Simulation summary

Zr2InB in P63/mmc was studied in TPSS, where its density of states within about 0.2 eV of the Fermi level equals 0.685 states/eV per atom.

Ni2Ag3Cu11 in P3m1 was studied in EAM (force field) (remark: without LO-TO splitting), where its highest zone-center phonon frequency equals 267 cm⁻¹.